Relaxed structures from a DFT study of Co on Ti's site at the I2 stacking fault on (0001) in Ti (P63/mmc)

They can include metastable forms and reference structures, such as a clean host or a free molecule. Learned potentials proposed many of the starting structures, and made any amorphous part.

A guest at one site (CoTi119, net moment 1.8 μB), relaxed in r2SCAN:
120
Lattice="8.8077 -5.0851 0 0 10.1703 0 -1.468 -0.8475 23.2781" pbc="T T T"
Ti 1.428 -0.822 2.246
Ti 0.013 1.658 2.22
Ti 7.38 4.246 2.221
Ti 5.85 -3.376 2.277
Ti 7.336 -0.858 2.266
Ti 4.378 -0.832 2.255
Ti 2.963 1.716 2.294
Ti 5.884 1.713 2.278
Ti 1.46 4.22 2.278
Ti 4.412 4.249 2.265
Ti -0.004 6.749 2.295
Ti 2.911 6.797 2.256
Ti -0.001 0.003 4.531
Ti 4.399 -2.54 4.58
Ti 7.35 -2.545 4.57
Ti 2.925 -0.002 4.579
Ti 5.864 0 4.569
Ti 1.455 2.538 4.581
Ti 4.398 2.551 4.594
Ti 7.337 2.556 4.581
Ti -0.009 5.087 4.594
Ti 2.932 5.093 4.569
Ti 5.879 5.079 4.57
Ti 1.465 7.64 4.579
Ti 5.871 -3.389 6.914
Ti 1.463 -0.843 6.912
Ti 4.399 -0.843 6.913
Ti 7.331 -0.849 6.914
Ti -0.006 1.7 6.912
Ti 2.93 1.695 6.922
Ti 5.871 1.695 6.915
Ti 1.469 4.238 6.915
Ti 4.401 4.247 6.914
Ti 7.334 4.241 6.911
Ti -0.003 6.785 6.922
Ti 2.929 6.783 6.914
Ti -0.004 0.002 9.247
Ti 4.402 -2.541 9.255
Ti 7.336 -2.54 9.257
Ti 2.933 0.002 9.259
Ti 5.867 0.003 9.255
Ti 1.464 2.545 9.258
Ti 4.398 2.545 9.258
Ti 7.336 2.545 9.258
Ti -0.003 5.088 9.258
Ti 2.931 5.088 9.255
Ti 5.868 5.088 9.256
Ti 1.465 7.631 9.259
Ti 7.337 -4.235 11.608
Ti 2.935 -1.694 11.61
Ti 5.869 -1.691 11.61
Ti 1.465 0.85 11.605
Ti 4.4 0.851 11.611
Ti 7.337 0.85 11.606
Ti -0.002 3.395 11.612
Ti 2.933 3.394 11.61
Ti 5.869 3.393 11.611
Ti 1.465 5.936 11.61
Ti 4.401 5.936 11.608
Ti -0.004 8.481 11.611
Ti 1.467 -0.845 13.95
Ti -0.002 6.784 13.949
Ti 5.87 -3.388 13.951
Ti 4.402 -0.845 13.955
Ti 7.337 -0.843 13.951
Ti -0.003 1.696 13.95
Ti 2.931 1.699 13.951
Ti 5.87 1.7 13.951
Ti 1.467 4.242 13.955
Ti 4.402 4.24 13.952
Ti 7.336 4.242 13.956
Ti 2.935 6.782 13.952
Ti 7.335 -4.236 16.292
Ti 2.932 -1.69 16.29
Ti 5.866 -1.697 16.29
Ti 1.464 0.849 16.281
Ti 4.404 0.848 16.287
Ti 7.338 0.853 16.28
Ti 0.002 3.392 16.287
Ti 2.936 3.399 16.29
Ti 5.87 3.396 16.292
Ti 1.463 5.937 16.29
Ti 4.403 5.935 16.288
Ti -0.006 8.481 16.291
Ti 5.883 -3.393 18.613
Ti 1.457 -0.85 18.604
Ti 4.398 -0.847 18.616
Ti 7.333 -0.844 18.59
Ti -0.012 1.691 18.602
Ti 2.931 1.703 18.591
Ti 5.87 1.71 18.602
Ti 1.466 4.245 18.617
Ti 4.414 4.232 18.613
Ti -0.003 6.794 18.603
Ti 2.934 6.783 18.604
Ti 7.341 4.239 18.654
Ti 2.911 -1.679 20.939
Ti 5.868 -1.706 20.929
Ti 7.336 0.816 20.898
Ti 1.495 0.869 20.899
Ti 4.416 0.865 20.916
Ti -0.008 3.373 20.916
Ti 2.946 3.402 20.929
Ti 1.443 5.949 20.938
Ti 4.382 5.947 20.917
Ti -0.041 8.501 20.95
Ti 7.354 -4.277 20.974
Ti 5.914 3.4 20.973
Ti 5.835 -3.408 23.233
Ti 1.382 -0.786 23.232
Ti 4.392 -0.828 23.233
Ti 0.03 1.673 23.232
Ti 2.953 1.701 23.233
Ti 5.908 1.682 23.232
Ti -1.463 4.222 23.233
Ti 1.447 4.241 23.233
Ti 4.404 4.28 23.233
Co 7.023 4.422 23.236
Ti -0.095 6.826 23.232
Ti 2.899 6.802 23.233
